Simulation summary

MACE-MPA-0 (machine-learned potential) run on MgZnGa4O8 (R3m), neutral O vacancy (next to 4 Ga), 28-atom cell, from the pure elements finished: formation enthalpy = 5.40 eV
SevenNet-0 (machine-learned potential) run on V3Pd2 (I4/mmm), neutral Pd-site vacancy, vanadium-rich, 25 atoms/cell finished: formation enthalpy = 1.35 eV
r2SCAN meta-GGA run on Ag7Al (C2/m), neutral Al-on-Ag antisite (next to 12 Ag), 32-atom cell, Ag-rich (remark: doubtful) finished: formation enthalpy = -0.14 eV
HSE06 hybrid DFT run on RbBe4As3 (P4/mmm), neutral As-site vacancy (4-fold site), 32 atoms per supercell, pure elements as reference (remark: doubtful: it includes the strain energy of another functional's geometry) finished: formation enthalpy = 4.03 eV
PET-OMat-S (machine-learned potential) run on Hf2MoN3 (P-6m2), neutral Hf on the Mo site, 48 atoms per supercell, pure elements as reference finished: formation enthalpy = -4.27 eV
optB88-vdW run on La2AuAl7 (P4mm), neutral Au vacancy, 40-atom cell, from the pure elements (remark: doubtful: it includes the strain energy of another functional's geometry) finished: formation enthalpy = 1.96 eV
HSE06 hybrid DFT run on Mg2GaBiO6 (R3), neutral Ga-site vacancy, 40 atoms per supercell, pure elements as reference (remark: doubtful: it includes the strain energy of another functional's geometry) finished: formation enthalpy = 10.09 eV
PET-MAD-S 1.6 (machine-learned potential) run on Ta5Al3 (Fmmm), neutral Ta vacancy (11-fold site), 32-atom cell, Al-rich finished: formation enthalpy = 3.01 eV